Calculated properties

hydroxylated monoclinic HfO2(-111) surface (2.3 terminal OH/nm², 2.3 bridging OH/nm²), surface Hf atom (bonded to 6 O and H, and to C of the adsorbate; 1.6 Å below the adsorbate-free surface's top heavy atom) beside intact adsorbed HfCp2Me2, coverage 0.76 per nm² by PBEsol ΔSCF on r²SCAN+rVV10 geometries (remark: its lab check passed, but had no case like this; less sure for a transition metal in a compound) → Hf 4f7/2 binding energy shift relative to the substrate peak 0.14 eV